Computed values

According to r2SCAN, κ-Co3AlC (space group Pm-3m) has an electronic density of states at the Fermi level N(EF) of 0.35 per eV per atom.